Crystal & Symmetry & Method & Calculated energy gap [eV] \\
\hline
Hg3Fe3Ti4 & No. 123 & r²SCAN & 0.00 \\